[r2SCAN] Ti2Fe3Si (P63/mmc): interband ε2 (0.5 eV) = 84, interband ε2 (0.75 eV) = 51, interband ε2 (1 eV) = 46, interband ε2 (1.25 eV) = 40, interband ε2 (1.5 eV) = 33, interband ε2 (2 eV) = 28
[r2SCAN] Rh4Si3As (Pm): volume = 14 Å³ per atom